Q: What does r2SCAN+rVV10 give for Cl2I2PbTl2 (space group I4/mmm, No. 139)?
A: The enthalpy of formation is -0.96 eV per atom.

Task: estimate the r2SCAN+rVV10 result for C5H12MgN2O9 (space group P-1, No. 2).
Answer: enthalpy of formation -1.01 eV per atom

Q: What does r2SCAN+rVV10 give for Hg2BrF (space group Cm)?
A: The enthalpy of formation is -0.86 eV per atom.

Task: estimate the r²SCAN result for GeLiMg (space group Pmmn, No. 59).
Answer: enthalpy of formation -0.34 eV per atom